Simulation summary

PBEsol gives the V_Zn[0] defect in Zr3AgZn2 (space group P4/mmm) (24-atom cell) a density of states within about 0.4 eV of the Fermi level of 0.858 states/eV per atom. r²SCAN+D3(BJ) predicts that a sheet of PbCdBr2I2 (space group C2/m) (3 layers) has an electron affinity of 3.67 eV. r²SCAN+rVV10 predicts that BaNiCu2 (space group R-3m) has a density of states within about 0.4 eV of the Fermi level of 0.599 states/eV per atom. r2SCAN gives the W_Ti defect in Ti2InGa (space group P4/mmm) (1 in 16) a substitution energy of 1.49 eV. GAM gives Ca2Ru3O10 (space group C2/m) a calculated band gap of 0.00 eV. SOGGA gives Ti2CrAg (space group P4/mmm) a bulk modulus of 146 GPa. TM gives the (11-20) surface of KGeO6I (space group P312) (5.0 Å film) an electron affinity of 4.28 eV. HSE06 predicts that Si substituting for Al (14-fold site) in Ti2Co4Al3 (space group P-3m1) (1 in 12) (remark: doubtful) has a substitution energy of 0.09 eV.